Calculated properties

PH3* → PH2* + H* on the Si-terminated (10-11) surface of hexagonal MoSi2
functional: r2SCAN+rVV10//rev-vdW-DF2
remark: the same calculation in rev-vdW-DF2 missed its lab check
forward barrier E_a,fwd, referenced to the adsorbed reactant: 0.52 eV
energy of the activated complex relative to the reactant in the gas phase: -0.61 eV

MgO (space group Fm-3m), F on O's site next to Ti on Mg's site, in its lowest form at each charge
functional: DD-r2SCAN
remark: the supercell may bias an open shell's anisotropy; a doubtful electronic state; not checked against measurements
lowest eigenvalue of the elastic dipole tensor in charge state 0 (positive for lattice expansion): 6.0 eV
intermediate eigenvalue of the elastic dipole tensor in charge state 0 (positive for lattice expansion): 9.0 eV
largest principal value of the elastic dipole tensor in charge state 0 (positive for lattice expansion): 9.0 eV

hexagonal GaN, Au substitutional on Ga (Au_Ga), charge 0, spin 1, about Cs symmetry, nucleus: Ga with 4 N at 1.93 to 1.96 Å, 3.12 Å from the atom with the most spin, mean of 2 alike
functional: DD-PBE0 on HSE06 geometries
remark: the ground state is unsure; rough, as it's sensitive to the k-mesh; the isotropic part lacks core polarization
gallium-69 contact hyperfine constant: -7.27 MHz
dipolar hyperfine coupling T(⁶⁹Ga) (A∥ = A_iso + 2T): 1.28 MHz

an extra O atom in amorphous W39Si23N38, in one cell, at the highest saddle of the easiest endless path, with nearby atoms Si 1.70, Si 1.76, Si 1.83, W 2.42 Å away, without zero-point energy
functional: RPBE on rescaled r2SCAN geometries
remark: not checked against measurements; a site's energy may be too low, if the glass itself settled; a cell of the glass isn't fully settled; the settled glass's own saddles weren't calculated, which makes the barrier unsure; a most stable site has a host atom moved to another place, and a lower one may have been missed; a lower path may have been missed; for H in metallic glasses such barriers are mostly above the measured ones; a learned potential made the glass
diffusion energy barrier: 3.48 eV

H-covered 3C-SiC(001) 2×1 surface, reaction CH4(g) + H* → CH3* + H2(g) (exchange with a surface group; the two bonds swap partners) at a surface Si atom, 1.52 nm² slab cell
functional: r2SCAN+rVV10
ZPE correction to the activation barrier, relative to the adsorbed state: -0.07 eV
ΔZPE of the transition state relative to the separated reactants: -0.05 eV
zero-point correction to E_ads before reaction: 0.02 eV
ZPE correction to the reaction energy, separated reactants → separated products: -0.16 eV

amorphous phase of InGaZnO4 (3 K/ps quench), O atom (neighbours Ga at 1.88 Å (which has 4 O), Zn at 1.93 Å (4 O), Zn at 2.08 Å (4 O), Zn at 2.11 Å (4 O); 2.5 Å from the defect) at an O vacancy (charge +2; the missing O was bonded to 1 In, 1 Ga and 2 Zn; nearest metals Zn at 2.1 Å, In at 2.2 Å, Zn at 2.3 Å, Ga at 2.6 Å and Ga at 3.6 Å)
functional: r2SCAN with half a core hole
remark: such values missed their lab check; a learned potential made the glass; includes a lasting rearrangement of the glass
defect-induced shift of the same atom's O K-edge onset: -0.08 eV
defect-induced shift of the same atom's O K-edge absorption centroid: -0.04 eV

SiO2/Si0.5Ge0.5(001) strained to Si, Si dangling bond (backed by two Si and one Ge, a centre of the Pb family) near the interface, 0.9 Å into the Si0.5Ge0.5 from interface 1, total charge 0, reaction: Si-H + H2O → Si-OH + H2
functional: HISS
remark: one path at one site in one model; not checked against measurements
E_TS − E_FS: 2.02 eV

Al3Sc (space group Pm-3m), L1₂, equal biaxial tensile strain within (111), zero stress normal to the plane
functional: r²SCAN
initial biaxial modulus: 234 GPa

amorphous ternary oxide containing gallium and zinc in a mole ratio of 1 to 5, Zn atom (neighbours O at 1.83, 1.95 and 1.95 Å; nearest metal Zn at 2.76 Å; 3.89 Å from the defect) at an O vacancy (charge +2; the missing O was bonded to 2 Ga and 1 Zn; nearest metals Zn at 2.3 Å, Ga at 2.9 Å, Ga at 2.9 Å, Zn at 3.0 Å and Zn at 3.2 Å)
functional: HSE06 ΔSCF on r2SCAN geometries
remark: not checked against measurements; a learned potential made the glass; includes a lasting rearrangement of the glass; without the cell's charged background, about 0.2 eV higher per unit of positive charge
XPS chemical shift ΔE_b of the Zn 2p level relative to its mean in the defect-free film: 0.72 eV

α-cristobalite SiO2(101) with 4.9 single silanols per nm², reaction Si-O-H* + SiCl4 → Si-O-SiCl3* + HCl (next cycle's ligand exchange; following O-H* + SiCl4 → O-SiCl3* + HCl and then O-SiCl3* + H2O → O-SiCl2(OH)* + HCl and then O-SiCl2(OH)* + H2O → O-SiCl(OH)2* + HCl and then O-SiCl(OH)2* + H2O → O-Si(OH)3* + HCl; the grafted Si is bonded to one O of the surface), 1.63 nm² cell
functional: transition-state theory on HSE06-D3(BJ)//r2SCAN+rVV10
remark: r2SCAN+rVV10 missed its lab check on barriers; a higher saddle may lie on the way
decadic logarithm of the rate of passage over the barrier (s⁻¹ per empty site) starting from gas at 1 Torr and 100 °C: -3.8
decadic logarithm of the rate of passage over the barrier (s⁻¹ per empty site) starting from gas at 1 Torr and 200 °C: -2.8
decadic logarithm of the rate of passage over the barrier (s⁻¹ per empty site) starting from gas at 1 Torr and 300 °C: -2.1
decadic logarithm of the rate of passage over the barrier (s⁻¹ per empty site) starting from gas at 1 Torr and 400 °C: -1.6
log_10 k(100 °C) for barrier crossing by the adsorbed reactant (k in s⁻¹): 0.8
log_10 k(200 °C) for barrier crossing by the adsorbed reactant (k in s⁻¹): 3.1

hydroxylated monoclinic ZrO2(-111), with 4.5 bridging OH per nm², surface O atom (bonded to 3 Zr, and to B of the adsorbate; 1.0 Å below the adsorbate-free surface's top heavy atom) beside the adsorbed product of the step O-H* + BCl3 → O-BCl2* + HCl, coverage 0.75 per nm²
functional: r2SCAN on r2SCAN+rVV10 geometries
remark: the product may have lower forms
Bader atomic charge q(O) in the electronic ground state: -1.51 e
net Bader charge of the core-ionized oxygen atom, core-hole charge included: -0.91 e

a-In–Ga–Zn–O with cation ratio In:Ga:Zn = 5:1:6, Zn atom (bonded to 3 O; to 4 O without the defect; 1.52 Å from the defect) at an O vacancy (charge 0; the missing O was bonded to 4 Zn; nearest metals Zn at 1.5 Å, Zn at 1.6 Å, Zn at 1.7 Å, Zn at 2.9 Å and Zn at 3.2 Å)
functional: LAK on r2SCAN geometries
remark: such values missed their lab check; a learned potential made the glass; the sign means little, as η is near 1
zinc-67 quadrupolar coupling C_Q: -9.5 MHz

RhAl (space group Pm-3m), Ga migration by the vacancy mechanism, on Al's site, paired with a vacancy of Al
functional: optB86b-vdW on r2SCAN geometries
remark: the same calculation in r2SCAN missed its lab check
activation energy for diffusion with a frozen-in vacancy concentration: 1.88 eV

a single W adatom on graphene under 3% of biaxial tension
functional: r2SCAN+rVV10
remark: this method missed its lab check on barriers; functionals disagree on its spin
hopping barrier along the easiest diffusion direction: 0.028 eV

amorphous Ga-Zn oxide (Ga:Zn = 2:1), Ga atom (bonded to 4 O; 3.99 Å from the defect) at interstitial H (charge -1; as a hydroxyl; nearest metals Ga at 2.4 Å, Zn at 2.4 Å, Zn at 2.5 Å, Ga at 3.0 Å and Ga at 3.4 Å)
functional: HSE06 on r2SCAN geometries
remark: such values missed their lab check; a learned potential made the glass; metals trap two of the electrons; includes a lasting rearrangement of the glass; the sign means little, as η is near 1
⁷¹Ga quadrupole coupling constant (C_Q): -8.8 MHz

amorphous In-Zn oxide (In:Zn = 5:1), O atom (bonded to 3 In and 1 Zn; 2.74 Å from the defect) at an O vacancy with one H 3.7 Å away (charge -1; as H on metal; the missing O was bonded to 3 In; the metals nearest to the vacant site are In at 1.9 Å, In at 2.0 Å, In at 2.4 Å, In at 2.7 Å and Zn at 4.0 Å)
functional: LAK on r2SCAN geometries
remark: such values missed their lab check; a learned potential made the glass; the structure isn't a minimum in HSE06; it may ionize in a larger cell; metals trap two of the electrons, and in HSE06 such forms are almost never as stable as charge +1
¹⁷O quadrupole coupling constant (C_Q): 2.06 MHz

a-In–Ga–Zn–O with cation ratio In:Ga:Zn = 3:1:1, O atom (neighbours Zn at 2.07 Å (which has 4 O), In at 2.10 Å (5 O), In at 2.27 Å (4 O), In at 2.29 Å (6 O); 1.7 Å from the defect) at an O vacancy (charge +2; the missing O was bonded to 2 In and 2 Zn; nearest metals In at 2.0 Å, In at 2.2 Å, Zn at 2.6 Å, Zn at 2.9 Å and Zn at 3.1 Å)
functional: HSE06 ΔSCF on r2SCAN geometries
remark: not checked against measurements; a learned potential made the glass; includes a lasting rearrangement of the glass; without the cell's charged background, about 0.2 eV higher per unit of positive charge
XPS chemical shift ΔE_b of the O 1s level relative to its mean in the defect-free film: 0.61 eV

Au_Hf in a-Hf41Si11N48, average over sites
functional: r²SCAN
remark: not checked against measurements; a learned potential made the glass
site-substitution energy against elemental bulk Au and Hf: 3.55 eV

amorphous ternary oxide containing indium and gallium in a mole ratio of 1 to 5, Ga atom (bonded to 5 O; 2.92 Å from the defect) at interstitial H (charge -1; as H on metal; nearest metals Ga at 1.6 Å, Ga at 2.3 Å, Ga at 2.4 Å, Ga at 2.9 Å and In at 3.2 Å)
functional: r²SCAN
remark: not checked against measurements; a learned potential made the glass; usually not the lowest form at this charge; without the cell's charged background, about 0.2 eV higher per unit of positive charge; with the core hole its sign may differ
initial-state gallium 1s core-electron binding energy minus its mean value in the film without defects: -0.02 eV
initial-state Ga 1s core-level shift (CLS) from the same atom's binding energy in the pristine structure: 0.08 eV

amorphous La2Si2O7, reaction Si-O + HF → Si-F + H-O of one molecule with one Si-O bond, at one 1.63 Å bond picked for a low transition state, with the attacked Si bonded to 4 O, and the leaving O to 1 Si and 2 La at angles of 94° and 133° to the bond
functional: rev-vdW-DF2 on r2SCAN+rVV10 geometries
remark: the same calculation in r2SCAN+rVV10 missed its lab check on reaction energies; a learned potential made the glass; other bonds change too; the search is unsure in glasses with a metal; the molecule splits at another bond first; the attacked bond doesn't fully break
ΔE_rxn (vs. free molecule + empty glass, negative = favourable): -0.41 eV

gas-phase dissociative electron attachment e⁻ + Mo(MeCp)(NO) → Mo(MeCp) + NO⁻
functional: CCSD(T)//ωB97X-D3(BJ)
remark: not checked against measurements; some of this molecule's thresholds have a large triples correction; a ground state's spin is unsure; spin-contaminated
thermochemical threshold at 0 K: 3.64 eV

trivalent silicon center (three Si-Si back bonds) plus added hydrogen near the (001) Si/HfSiO4 boundary, depth 0.7 Å in the Si, upper (001) face against HfSiO4, interface 1
functional: HSE
remark: one site in one model; a lower structure may be missing; this method missed its lab check
E_bind of H (isolated-atom reference, positive = stable against loss of the atom), same charge 0 with and without the atom: 3.42 eV
H binding energy with respect to the isolated atom, Fermi energy at the valence-band edge of Si (positive if binding is favourable): 3.31 eV
hydrogen binding energy referenced to the free atom for a Fermi level in the middle of the silicon band gap (positive when bound): 3.42 eV
binding energy E_b with respect to a free H atom (E_F at the Si CBM, E_b > 0 if bound): 3.22 eV

amorphous In-Ga-Zn oxide (In:Ga:Zn = 2:3:1), In atom (bonded to 6 O; 3.12 Å from the defect) at an O vacancy holding two H (charge 0; as two H on metals; the missing O was bonded to 1 In and 2 Ga; nearest metals In at 1.9 Å, Ga at 2.0 Å, Ga at 2.5 Å, Ga at 3.2 Å and Ga at 3.6 Å)
functional: HSE06 on r2SCAN geometries
remark: such values missed their lab check, which had only other elements; a learned potential made the glass; includes a lasting rearrangement of the glass
¹¹⁵In NQCC (C_Q): -71 MHz

c-Si, O–F defect pair (O_i–F_i), total magnetization (μB): 0 for q = +1, 1 for q = 0
functional: HISS
remark: one charge is never the lowest (negative U); such values missed their lab check
E_rel (q = +1, from the q = 0 geometry): 0.62 eV
Huang-Rhys parameter for charge state +1, from the relaxed geometry of charge state 0: 15
effective phonon frequency ħΩ for charge state +1 in the +1/0 configuration coordinate diagram: 43 meV
effective phonon frequency ħΩ for charge state 0 in the +1/0 configuration coordinate diagram: 22 meV
FWHM at 0 K of the luminescence from hole capture by a centre of charge 0: 0.22 eV

amorphous Ga2O3, O atom (bonded to 3 Ga; 2.72 Å from the defect) at an O vacancy (charge 0; the missing O was bonded to 3 Ga; nearest metals Ga at 1.4 Å, Ga at 1.6 Å, Ga at 2.3 Å, Ga at 3.1 Å and Ga at 3.6 Å)
functional: r²SCAN
remark: not checked against measurements; a learned potential made the glass; with the core hole its sign may differ
initial-state oxygen 1s core-electron binding energy minus its mean value in the film without defects: 0.35 eV
initial-state O 1s core-level shift (CLS) from the same atom's binding energy in the pristine structure: -0.12 eV

one F atom replacing one O atom in amorphous Ga-Zn oxide (Ga:Zn atomic ratio 1:1)
functional: HSE
remark: a learned potential made the glass; not checked against measurements; a lower hop is often missed; one hop doesn't show how mobile it is
σ_site of the lowest single-jump barrier for F migration, charge +1: 0.44 eV

pristine Ru(0001), band of the antisymmetric Ru-O stretch of O bonded to three Ru (3 modes per cell) at the reacting site after the step RuO4 → RuO3* + O*, lateral cell size 1.0 nm²
functional: r2SCAN+rVV10
remark: not checked against measurements; the product may have lower forms
infrared intensity per cell for polarization perpendicular to the surface: 0.5 km/mol

ScAl (space group Pm-3m), Re substitutional on Al (Re_Al), rich limits from the elemental reference phases or the onset of spontaneous vacancy formation, neglecting secondary compound phases
functional: optB86b-vdW on r2SCAN geometries
remark: not checked against measurements
Re impurity formation energy in the Sc-rich limit, referenced to bulk Re: -1.06 eV
Re impurity formation energy in the Al-rich limit, referenced to bulk Re: -0.11 eV

gas-phase addition Mo((CH3)3CN)2Cl2 + SiH4 → Mo((CH3)3CNH)((CH3)3CN)(SiH3)Cl2
functional: transition-state theory with Eckart tunneling on r2SCAN-D4//ωB97X-D3(BJ)
remark: not checked against measurements; may be far slower at low pressure
decadic logarithm of the reaction rate constant in cm³ per molecule per second at 100 °C in the high-pressure limit: -30.5
decadic logarithm of the reaction rate constant in cm³ per molecule per second at 200 °C in the high-pressure limit: -27.1
decadic logarithm of the reaction rate constant in cm³ per molecule per second at 300 °C in the high-pressure limit: -24.7
decadic logarithm of the reaction rate constant in cm³ per molecule per second at 400 °C in the high-pressure limit: -23.0

reaction Ir(CH2CHCHCH2)(Cp)* + O* → Ir(CH2CHCHCH2)* + cyclo[CH(O)CHCHCHCH]* on Ir(100)
functional: harmonic transition-state theory on optB88-vdW//rev-vdW-DF2
remark: the same calculation in rev-vdW-DF2 missed its lab check on barriers; the path may rise further; only an estimate, as no saddle converged
common logarithm of the rate constant of the forward reaction in s⁻¹ per site, at 200 °C and unit coverages: 9.0
common logarithm of the rate constant of the forward reaction in s⁻¹ per site, at 300 °C and unit coverages: 9.5
common logarithm of the rate constant of the forward reaction in s⁻¹ per site, at 400 °C and unit coverages: 9.9
log₁₀(k_−1/s⁻¹), reverse step, per site with θ = 1 for each reacting adsorbate, T = 300 °C: -19.5

hydrogen interstitial (H_i) in amorphous Sn-Zn oxide with Sn:Zn = 1:2
functional: r²SCAN
remark: a learned potential made the glass; not checked against measurements; the RPA puts such levels lower in energy
standard deviation across samples of the (+1/-1) charge transition level, using the most stable site for each charge state (hydride only for charge -1): 0.10 eV

(Ca, Ti) co-doped layered hexagonal Al0.67Sc0.33N with 4.17% Ca and 4.17% Ti on the cation sites, layers held flat, 0 GPa, Al28Sc16Ti2Ca2N48 quasirandom supercell, single configuration
functional: DFT-LDA
remark: not checked against measurements
a-axis lattice constant: 3.447 Å
cell length c: 4.250 Å